| crystal | space group | case | functional | result |
|---|---|---|---|---|
| CdZn₂Te₃ | Cc | (001) in-plane biaxial strain of -1.5% | r²SCAN | distance from tellurium to the furthest atom in its first coordination sphere 2.807 Å; out-of-plane strain normal to (001) 1.011 % |
| ZnAl₂SeTe₃ | P1 | - | r²SCAN | distance from tellurium to the furthest atom in its first coordination sphere 2.668 Å |
| InGaTe₃ | Cmc2₁ | - | r2SCAN+D3(BJ) | distance from tellurium to the furthest atom in its first coordination sphere 3.026 Å |
| InAlSe2Te | Cm | -1.6% biaxial strain in the (001) plane | r2SCAN+D3(BJ) | distance from tellurium to the furthest atom in its first coordination sphere 2.874 Å; out-of-plane strain normal to (001) 0.940 % |
| Sc₄SbTe₄ | C2/m | under uniaxial strain of -3% in the [001] direction | r²SCAN | distance from tellurium to the furthest atom in its first coordination sphere 2.959 Å; strain averaged over the two transverse directions 0.811 % |
| Ga₂STe₂ | Imm2 | at 4 gigapascals | r²SCAN | distance from tellurium to the furthest atom in its first coordination sphere 2.625 Å; relative change in volume ΔV/V_0 -10.85 % |
| MoTeS4 | P2/m | +1% biaxial strain in the (100) plane | r2SCAN+rVV10 | distance from tellurium to the furthest atom in its first coordination sphere 2.628 Å; out-of-plane strain normal to (100) -0.701 % |
| Al2Te5 | Cmc21 | - | HSE06+D3 | distance from tellurium to the furthest atom in its first coordination sphere 3.002 Å |